crystal  space group  case  theory  lowest q = 0 optical phonon frequency ν_opt (minus sign if imaginary) [cm^-1]
SrAu5  P6/mmm  +1.5% uniaxial strain along [0001]  PET-OMat-S (machine-learned potential)  39.19
Ga  Cmce  -3% biaxial strain in the (001) plane  PBEsol  87.38
BaCaSn2O6  Pm  -  MACE-MPA-0 (machine-learned potential)  -74.61
BaTiO3  Pm-3m  on the lattice of SrTiO3  vdW-DF-cx  109.9